Compound & Symmetry & Case & Method & Remark & Formation energy [eV] \\
\hline
Ti3VGeSi7 & P2 & neutral Si vacancy (site 6 of 7), 36-atom cell, from the pure elements & HSE & doubtful: it includes the strain energy of another functional's geometry & 2.33 \\
CdZn$_{2}$SeTe$_{2}$ & C222, orthorhombic & neutral Se vacancy defect, supercell size: 24 atoms, reference: pure elements & PET-OMat-S+D3(BJ) (machine-learned potential) & - & 3.40 \\
In4Al2P5Sb & P1 & neutral In vacancy (site 3 of 4), 48-atom cell, from the pure elements & GGA-PBEsol & doubtful & 3.93 \\
K2CuP & Cmcm & neutral Cu-on-P antisite, 32-atom cell, from the pure elements & GGA-PBEsol & - & 3.77 \\
Li$_{4}$Ba$_{3}$Bi$_{4}$ & C2/m, monoclinic & neutral Li interstitial, supercell size: 33 atoms, reference: pure elements & GGA-PBEsol & - & 0.03 \\
Sr$_{2}$Ag$_{3}$In$_{6}$ & P31m, trigonal & neutral Sr vacancy defect, supercell size: 33 atoms, reference: pure elements & r²SCAN & - & 2.88 \\
CuS$_{2}$ & R$\bar{3}$m, rhombohedral & neutral S on the Cu site, 24-atom host supercell, Cu-rich regime & PET-OMAD-S (machine-learned potential) & - & 2.41 \\
Ca$_{2}$RhNi$_{3}$Sb$_{4}$ & P$\bar{4}$m2, tetragonal & neutral Sb on the Ca site, supercell size: 30 atoms, reference: pure elements & r2SCAN+rVV10 & - & 2.53 \\
LiSr$_{2}$Fe$_{2}$N$_{3}$ & C2/c, monoclinic & neutral N vacancy defect (3-fold site), supercell size: 32 atoms, reference: pure elements & HSE & doubtful: it includes the strain energy of another functional's geometry & 2.81 \\
In$_{6}$N$_{3}$PAs$_{2}$ & Cm, monoclinic & neutral P on the N site (site 1 of 3), supercell size: 36 atoms, reference: pure elements & optB88-vdW & doubtful: it includes the strain energy of another functional's geometry & 0.16 \\
NbW$_{3}$S$_{6}$Se$_{2}$ & Imm2, orthorhombic & neutral S vacancy defect (next to 1 Nb and 2 W), supercell size: 24 atoms, reference: pure elements & r²SCAN & doubtful: it includes the strain energy of another functional's geometry & 3.21 \\
ordered InP$_{0.375}$As$_{0.625}$ & R3m, rhombohedral & neutral In vacancy defect (site 3 of 8), supercell size: 48 atoms, reference: pure elements & GGA-PBEsol & doubtful & 4.19 \\
Ca$_{3}$Au$_{2}$Zn$_{2}$Sb$_{4}$ & P$\bar{3}$m1, trigonal & neutral Ca vacancy defect (12-fold site), supercell size: 44 atoms, reference: pure elements & r²SCAN & doubtful & 2.94 \\
Hf$_{2}$GeAs$_{3}$ & P$\bar{4}$m2, tetragonal & neutral Ge vacancy defect, supercell size: 24 atoms, reference: pure elements & PET-OMat-S (machine-learned potential) & - & 0.34 \\
Mg$_{14}$NbGa & P$\bar{6}$m2, hexagonal & neutral Mg vacancy defect (next to 12 Mg), supercell size: 32 atoms, reference: pure elements & AM05 & doubtful: it includes the strain energy of another functional's geometry & 0.76 \\
CdIn2GeO6 & R3 & neutral Ne interstitial, 40-atom cell, from the pure elements & WC & doubtful: it includes the strain energy of another functional's geometry & 2.27 \\
Ba$_{2}$Au$_{3}$Ge & Pmm2, orthorhombic & neutral Ba vacancy defect (next to 8 Au and 4 Ge), supercell size: 24 atoms, reference: pure elements & HSE & doubtful: it includes the strain energy of another functional's geometry & 3.01 \\
IrCu2Al9 & P4/mmm & neutral Ir vacancy, 48-atom cell, from the pure elements & PET-MAD-S 1.6 (machine-learned potential) & - & 2.62 \\
Sc2In3Ga3N8 & Cm & neutral N vacancy (site 1 of 8), 32-atom cell, from the pure elements & r²SCAN & - & 2.56 \\
SrCa$_{2}$LaRu & P4/mmm, tetragonal & neutral La vacancy defect, supercell size: 30 atoms, reference: pure elements & vdW-DF-cx & doubtful: it includes the strain energy of another functional's geometry & 2.85 \\
MgHgZn$_{4}$S$_{6}$ & P3m1, trigonal & neutral S vacancy defect (site 2 of 6), supercell size: 36 atoms, reference: pure elements & MACE-MPA-0 (machine-learned potential) & - & 3.61 \\
La$_{2}$Ir$_{4}$CuSi$_{3}$ & P$\bar{4}$m2, tetragonal & neutral Ir vacancy defect (site 2 of 3), supercell size: 30 atoms, reference: pure elements & PET-OMat-S (machine-learned potential) & - & 2.60 \\
LaZn$_{4}$ & Cmcm, orthorhombic & neutral Zn vacancy defect (site 1 of 3), 30-atom host supercell, Zn-rich regime & BEEF-vdW & doubtful: it includes the strain energy of another functional's geometry & 1.00 \\
Mn2FeB2 & P4/mbm & neutral Mn vacancy, 40-atom cell, from the pure elements & r²SCAN & - & 3.09 \\
ordered Hf$_{0.5}$Ti$_{0.5}$NbO$_{4}$ & C2, monoclinic & neutral Nb vacancy defect, supercell size: 36 atoms, reference: pure elements & GGA-PBEsol & - & 0.79 \\
Ga4AlAs2Sb3 & Cm & neutral Ga-on-Sb antisite (site 2 of 3), 30-atom cell, from the pure elements & BEEF-vdW & doubtful: it includes the strain energy of another functional's geometry & 1.00 \\
MgCdHgTe$_{3}$ & P$\bar{4}$m2, tetragonal & neutral Hg interstitial, supercell size: 24 atoms, reference: pure elements & SG4 & - & 1.04 \\
PdCuGaO$_{4}$ & Imma, orthorhombic & neutral Cu on the Pd site, supercell size: 28 atoms, reference: pure elements & HSE & doubtful: it includes the strain energy of another functional's geometry & -0.71 \\
TiIr$_{5}$ & Cmmm, orthorhombic & neutral Ir vacancy defect (site 3 of 3), 36-atom host supercell, Ir-rich regime & r2SCAN+D3(BJ)-ATM & - & 2.59 \\
RbCuF3 & P4/mbm & neutral Rb interstitial, 30-atom cell, from the pure elements & SevenNet-0 (machine-learned potential) & - & 0.13 \\
In5Al2P4Sb3 & Cm & neutral Al interstitial, 42-atom cell, from the pure elements & PET-MAD-S 1.6 (machine-learned potential) & - & 2.14 \\
Ga$_{6}$PAs$_{2}$Sb$_{3}$ & Cm, monoclinic & neutral Sb interstitial, supercell size: 36 atoms, reference: pure elements & GGA-PBEsol & doubtful & 2.99 \\